| formula | case | functional | remark | result |
|---|---|---|---|---|
| dissociation of adsorbed AlFI2 into adsorbed AlI2 and F on the Al/Co-terminated CoAl(110) surface | - | rev-vdW-DF2 | this method missed its lab check; the barrier may be too low, as DFT didn't follow the whole path | transition-state level on the energy profile, with the gas-phase reactant as zero -1.70 eV |
| gaseous Zr(CH2tBu)Cl3 | name: trichloro(neopentyl)zirconium | binary-encounter-Bethe (BEB) theory on Hartree-Fock orbitals with an ωB97M-V threshold | not checked against measurements; Hartree-Fock's electronic state may differ from DFT's | kiz (Maxwellian, Te = 2 eV) 3.6e-16 m³/s; kiz (Maxwellian, Te = 3 eV) 3.6e-15 m³/s; kiz (Maxwellian, Te = 5 eV) 2.8e-14 m³/s; kiz (Maxwellian, Te = 10 eV) 1.6e-13 m³/s |
| gas-phase reaction Al(CH3CH(CH2)CH3)Br2 → Al(CH3)Br2 + CH3CHCH2 | - | r2SCAN-D4//PBE0-D3(BJ) | the same calculation in ωB97M-V missed its lab check on main-group barriers | ΔH‡ at 298 K for one step 129.5 kJ mol⁻¹ |
| (2×1)-reconstructed Si(100) carrying one H on every dimer atom | etch step (*Si)2(*SiH)SiH + HCl(g) → (*Si)2SiHCl + *SiH2 (HCl breaking the Si-Si dimer bond), periodic surface cell, 1.18 nm² in area | RPBE//r2SCAN+rVV10 | r2SCAN+rVV10 missed its lab check on barriers | reaction barrier with respect to the adsorbed reactant 1.52 eV; transition-state energy relative to the separated reactants 1.59 eV; activation energy of the reverse reaction 2.02 eV; Ea,overall (largest rise from any state to a later one) 1.59 eV |